{"compound": "ScTiO", "space_group": "P4/nmm", "system": "V_O^{0} defect, 24-atom supercell, referenced to the pure elements", "method": "PBEsol", "formation enthalpy [eV]": 6.21}
{"compound": "Ca12SnSi3O4", "space_group": "Im-3m", "method": "MACE-MPA-0 (machine-learned potential)", "bulk modulus [GPa]": 55}
{"compound": "Nb5C4N", "space_group": "R-3m", "system": "S substituting for N, 1 in 4", "method": "PBEsol", "remark": "doubtful", "ΔE_sub [eV]": 1.57}
{"compound": "manganese(II) fluorosulfate (MnS2O6F2)", "space_group": "P-3", "system": "nanosheet, 3 ML", "method": "LDA+U", "magnetization M [μB/atom]": 0.45}
{"compound": "Ca4GeS5(1 0 0) surface", "space_group": "I4", "system": "thickness t = 13.3 Å", "method": "r2SCAN", "ionization potential (IP) [eV]": 4.46}
{"compound": "VPt7", "space_group": "I4/mmm", "method": "r2SCAN", "volume per atom [Å^3/atom]": 15.0}
{"compound": "Ti2SnN(11-20) surface", "space_group": "R3m", "system": "thickness t = 7.7 Å", "method": "LDA", "remark": "doubtful: it includes the strain energy of another functional's geometry", "specific surface energy [J/m²]": 1.86}
{"compound": "Zr3S2Se4", "space_group": "C2/m", "system": "sheet, 3 layers", "method": "r2SCAN+D3(BJ)", "ionization potential (IP) [eV]": 6.07}
{"compound": "HfTe", "space_group": "P4/nmm", "system": "Bi_Hf defect, 1/16 substitution", "method": "HSE06+D3(BJ)", "remark": "doubtful: it relaxed to a cell whose proportions differ from the given one's by over 8%", "density of electronic states g(E) within roughly 0.4 eV on either side of the Fermi level [states/eV per atom]": 0.384}
{"compound": "SrCd6Ag4", "space_group": "P-6m2", "method": "MS-B86bl", "density of electronic states g(E) within roughly 0.4 eV on either side of the Fermi level [states/eV per atom]": 0.399}
{"compound": "BaLa2Se3", "space_group": "P-3m1", "system": "neutral Se vacancy (next to 3 Ba and 3 La), 24-atom cell, from the pure elements", "method": "r2SCAN+D4", "formation enthalpy [eV]": 5.19}
{"compound": "GeBi2Se4", "space_group": "R-3m", "method": "r2SCAN+rVV10", "directional harmonic mean hole mass ⟨1/m_h*⟩⁻¹ [m0]": 0.268}
{"compound": "AuCu2GeTe4", "space_group": "I-42m", "system": "V_Cu^{0} defect, simulation box of 32 atoms", "method": "HISS", "density of electronic states g(E) within roughly 0.4 eV on either side of the Fermi level [states/eV per atom]": 0.438}
{"compound": "Sr3ScRhO6", "space_group": "R-3c", "system": "Na_Sr defect, 1/12 substitution", "method": "r2SCAN", "lattice parameter along the a axis [Å]": 9.673, "unit-cell edge length c [Å]": 11.01, "average distance from the dopant site to its 8 nearest neighbors [Å]": 2.668, "ΔV/V (per-atom volumes) [%]": -0.378}
{"compound": "AlVO4", "space_group": "F-43m", "method": "PBEsol", "lattice parameter along the a axis [Å]": 7.964}
{"compound": "La4Br5Cl", "space_group": "C2/m", "method": "WC", "remark": "doubtful: it includes the strain energy of another functional's geometry", "E_f [eV per atom]": -1.83}